compound  space group  case  theory  E_surf [J/m^2]
Ti3SiO  Cmcm  (130) surface  r²SCAN  1.6